When Rb₂ZnF₄ (I4/mmm) (lattice parameters set to Rb₂CdF₄ values) is calculated with HSE06, the calculated smallest direct gap is 7.303 eV.
When Cd₄SSe₂Te (Amm2) is calculated with rev-vdW-DF2 (remark: doubtful: the gap is so narrow that the bands may be crossed or inverted), the calculated smallest direct gap is 0.053 eV.
We ran LDA on K2LiAlH6 (Fm-3m) (+0.8% biaxial strain in the (001) plane) and found that its calculated smallest direct gap is 2.623 eV.
We ran HSE06 on BeCN₂ (I4̄m2) and found that its calculated smallest direct gap is 5.499 eV.
When RaAlInTe₄ (I222) ([100] axis strained uniaxially by +2.4%) is calculated with r2SCAN+rVV10, the calculated smallest direct gap is 1.734 eV.
When SrPbCdO₂ICl (Cm) is calculated with HSE06, the calculated smallest direct gap is 3.993 eV.
We ran HSE06 on Ga₂Al₂N₃As (Cmm2) and found that its calculated smallest direct gap is 0.376 eV.
We ran HISS on Cs₂PtCl₂Br₂ (Pmm2) (-3% (001) biaxial strain) and found that its calculated smallest direct gap is 4.087 eV, its energy relative to the unstrained cell is 5.442 meV/atom and its mean in-plane stress, positive in tension is -0.763 GPa.
When AgCd₂AlS₄ (I4̄2m) is calculated with DD-RSH-CAM, the calculated smallest direct gap is 3.104 eV.
When AgCuCdSiTe₄ (I4̄) (biaxially strained by +2% in the (110) plane, cell otherwise fixed) is calculated with HSE06, the calculated smallest direct gap is 1.006 eV, the energy relative to the unstrained cell is 7.508 meV/atom and the mean in-plane stress, positive in tension is 1.926 GPa.
We ran HSE06 on MgSnCl6 (R-3) and found that its calculated smallest direct gap is 3.650 eV.
We ran evGW0@r2SCAN on ReAlGe (P4/nmm) and found that its calculated smallest direct gap is 0.823 eV.